With r2SCAN, we obtain for a (2 1 0)-oriented rutile-type CoO₂ surface a vacuum work function of 6.98 eV.